First-principles data

(10-10)-oriented YPd₂Si surface (P6₃/mmc, no. 194), 7.3 Å film; HISS; computed band gap: 0.00 eV
Cs4BeAs2 (R-3m); PBE0+SOC; computed band gap: 2.11 eV
(010)-oriented W₇Ag surface (Cmmm, no. 65), 11.1 Å film; DFT-HSE06; computed band gap: 0.00 eV
MgY₂Sc (P4mm, no. 99); HISS; computed band gap: 0.00 eV
(010)-oriented PtPdIn surface (C2/m, no. 12), 8.2 Å film; DFT-HSE06; computed band gap: 0.00 eV
Hg2SiTe4 (I-42m), (101) surface, 16.7 Å film; DFT-HSE06; computed band gap: 1.68 eV
BaN3Cl (P21/m); DFT-r2SCAN; computed band gap: 4.51 eV
(100)-oriented Sc₂Ru₃Al surface (Cmmm, no. 65), 6.5 Å film; DFT-HSE06; computed band gap: 0.00 eV